{"compound": "amorphous SiO2 (4.1 F nm⁻²)", "system": "ligand transfer F* + AlCl3 → Cl* + AlFCl2, which hands Cl to a top Si atom (originally bonded to 3 O and 1 F), 1.45 nm² surface cell", "method": "r2SCAN+rVV10", "remark": "this method missed its lab check on barriers; a higher saddle may lie on the way; one patch of a glass that a learned potential made; the surface is metastable, as it has a lower form", "activation barrier (from the adsorbed state) [eV]": 1.06, "transition-state energy (relative to the separated reactants) [eV]": 0.17, "reverse barrier (from the adsorbed products) [eV]": 0.81, "overall barrier (largest rise from any state to a later one, desorption included) [eV]": 1.23}